mBJ run on Sc3In3AlN7 (Cm, #8), under biaxial strain of +1% in the (001) plane finished: reciprocal of the direction-averaged inverse hole effective mass = 0.880 m_e
DFT-PBE run on LuTaO4 (I-4m2, #119) finished: reciprocal of the direction-averaged inverse hole effective mass = 2.946 m_e, C11 = 348.1 GPa, C12 = 93.37 GPa, C13 = 120.0 GPa, C33 = 194.6 GPa
DFT-r2SCAN run on Cu2ScAlO4 (C2/m, #12), under uniaxial strain of +1% in the [010] direction (remark: doubtful) finished: reciprocal of the direction-averaged inverse hole effective mass = 4.773 m_e
DFT-PBE run on grattarolaite (Fe3PO7) (R3m, #160), under biaxial strain of -1.2% in the (0001) plane (remark: not the ground state; doubtful) finished: reciprocal of the direction-averaged inverse hole effective mass = 2.094 m_e